Simulation summary

crystal & case & theory & remark & transition level above valence band of diamond (+1/0) [eV] \\
\hline
unsaturated three-coordinated C with three C back-bonds close to the interface of SiO2 on diamond(111) & 0.9 Å into the diamond from interface 1 & DFT (r2SCAN) & one site in one model; one charge is only metastable; the same calculation in HSE06 failed its lab check on Si and SiC & -0.39 \\